First-principles data

PET-OMat-S (machine-learned potential) predicts that In5AlNAs5 (space group Cm, No. 8) has a lowest zone-centre optic mode frequency (negative when imaginary) of 34.67 cm-1.
r²SCAN-L predicts that SrPtSbAs (space group Cm, No. 8) has a N(E) within ~0.4 eV of EF of 0.337 states/eV per atom.
DFT-PBEsol gives Pt5CuP (space group P4/mmm, No. 123) (remark: without LO-TO splitting) a top zone-centre optical mode of 352 cm-1.
HSEsol gives Ca2Ni2O5 (space group P4/mmm, No. 123) ((110) plane strained biaxially by +1.2%) a volume of 10.8 Å³ per atom.
DFT-PBEsol gives CoNi2Ag3Sn6 (space group Pm, No. 6) (same cell size and shape as CoNi2Ag3Al6) an average nearest-neighbor distance ⟨dNN⟩ of 2.537 Å and a Sn-site bond distance averaged over the first neighbor shell of 2.714 Å.
HSE06+D3(BJ) predicts that ZrSeTe (space group P21/m) (remark: doubtful) has a calculated E_gap of 0.20 eV.
MACE-MPA-0 (machine-learned potential) gives In5AlP5Sb (space group Pmm2, No. 25) (uniaxial [100] strain of -1%) an energy relative to the unstrained structure of 0.621 meV per atom and a uniaxial stress (tension positive) of -0.742 GPa.
OFR2 gives Co2PtPdSi2 (space group P-4m2) a ΔHf of -0.45 eV/atom.
SCAN+rVV10 predicts that NbCo3Si5 (space group I-4m2, No. 119) has a ΔHf of -0.44 eV/atom.
DFT-PBEsol gives FeCo2B4 (space group Immm, No. 71) a net magnetic moment μ of 0.22 Bohr magnetons per atom.
DFT-r2SCAN gives In2Ga3P4Sb (space group Cm, No. 8) (uniaxial [010] strain of +2.4%) a first-shell P bond distance (max.) of 2.565 Å and a strain averaged over the two transverse directions of -0.576 %.
DFT-PBEsol predicts that NaMg2AlSeS3 (space group Cm, No. 8) ((010) plane strained biaxially by -2%) has a volume of 22.9 Å³ per atom.
MACE-MPA-0 (machine-learned potential) gives Nb7Co (space group Pm-3) (remark: without LO-TO splitting) a top zone-centre optical mode of 267 cm-1.
DFT-r2SCAN gives Sc3VCo4 (space group P4/mmm, No. 123) a ΔHf of -0.16 eV/atom.
DFT-r2SCAN gives Zr4AlCN4 (space group Imm2, No. 44) (remark: doubtful: it includes the strain energy of another functional's geometry) a ΔHf of -1.58 eV/atom.
PET-OMat-S (machine-learned potential) predicts that PdCo2PtSn2 (space group P3m1, No. 156) has a lowest zone-centre optic mode frequency (negative when imaginary) of 62.29 cm-1.